According to PBEsol on HSE06 geometries, Lu on Hf's site next to Zr on Hf's site in monoclinic HfO2 in P21/c (charge 0, spin 1/2, about C1 symmetry, nucleus: Hf with 7 O at 2.04 to 2.21 Å, 2.21 Å from the atom with the most spin) (remark: the isotropic part lacks core polarization) has an isotropic component of the ¹⁷⁷Hf hyperfine tensor of -10.4 MHz and a ¹⁷⁷Hf anisotropic hyperfine parameter b (A∥ = a + 2b) of -0.34 MHz.